Computed values

Q: What does r²SCAN+D3(BJ) give for a neutral Zr vacancy (15-fold site) in Zr2PdGe2 (space group C2/m) (30-atom cell)?
A: The N(E) within ~0.4 eV of EF is 0.472 states/eV per atom.

Q: What does r²SCAN+rVV10 give for the (100) surface of CoRhP (space group P4/nmm, #129) (d_slab = 8.7 Å)?
A: The workfunction is 5.03 eV.